First-principles data

Pca2₁ Hf0.5Zr0.5O2 with 6.25% Sn on the cation sites, (111) film, -2% biaxial strain, one Hf15Zr15Sn2O64 SQS by r²SCAN+rVV10 -> effective coordination number of O 3.4, mean bond length of O 2.122 Å